DFT results

* hydroxylated monoclinic HfO2(-111), with 2.3 terminal OH and 2.3 bridging OH per nm², C atom (in C4H13N2OSn; bonded to 3 H and N; one of 4 alike) of the adsorbed product of the step O-Sn(NMe2)3* + H2O → O-Sn(NMe2)2(OH)* + HNMe2 (earlier: Sn(NMe2)4 binds at O-H and loses NMe2 as HNMe2), coverage 0.76 per nm²: r2SCAN+rVV10 (remark: the product may have lower forms) distance from C to its nearest bonded H neighbour 1.09 angstrom, largest bond length d(C–H) 1.10 angstrom, length of the C–N bond 1.45 angstrom, height z (z = 0 at the top heavy atom of the adsorbate-free surface) 3.4 angstrom
* β-Si3N4(0001) slab with 6.0 F and 6.0 NH per nm² on its surface, C atom (in C2H6N; bonded to 3 H and N; one of 2 alike) of reacted Zr(NMe2)4 (split into C6H18FN3Zr (with F from the slab, with no bond to the surface) and C2H6N (on Si)), coverage 0.67 per nm²: r2SCAN+rVV10 (remark: other products may be lower) distance from C to its nearest bonded H neighbour 1.09 angstrom, largest bond length d(C–H) 1.10 angstrom, length of the C–N bond 1.45 angstrom, height z (z = 0 at the top heavy atom of the adsorbate-free surface) 0.9 angstrom